Simulation summary

HSE run on Cu4 Ga1 Y5 (110) surface (space group P4/mmm), 4.9-Å-thick slab finished: work function = 3.2 eV
HSE run on Sc1 Zn3 Zr1, thin (010)-oriented layer, slab thickness of about 13 Å, indexed in the ordered cell, Sc atoms nearest the surface replaced with Lu finished: work function = 2.8 eV
LDA run on Pd2 Sc1 Ti1 (110) surface (space group P4/mmm), 8.9-Å-thick slab finished: work function = 4.0 eV
rev-vdW-DF2 run on Ca5 Sr1 Zn6 (100) surface (space group Cmmm), 7.8-Å-thick slab finished: work function = 3.2 eV
r2SCAN+rVV10 run on Mn1 Rh3 Ti4 (110) surface (space group P4/mmm), 10.5-Å-thick slab finished: work function = 4.5 eV
N12 run on MgSc2Ge2 (space group P4/mbm), (101) surface, 12.0 Å film finished: work function = 3.2 eV
vdW-DF-C09 run on NbMo4SSe9, neutral Se vacancy (site 2 of 5) in a sheet, 30-atom cell (remark: doubtful) finished: work function = 5.5 eV
r²SCAN run on Ba1 Ni1 Sb1 (001) surface (space group P213), 13.6-Å-thick slab finished: work function = 3.1 eV
GGA-PBEsol run on S1 Sc1 Zr1 (100) surface (space group P4/nmm), 9.0-Å-thick slab finished: work function = 3.3 eV
HSE run on Au5In2 (space group C2/c), (001) surface, 15.0 Å film finished: work function = 4.4 eV
HSE run on Al5 Cu1 Y3, thin (10-10)-oriented layer, film thickness ~12 Å, plane indexed on the ordered lattice finished: work function = 3.4 eV
HSE run on Ti2GeN (space group R-3m), (11-20) surface, 7.5 Å film finished: work function = 3.3 eV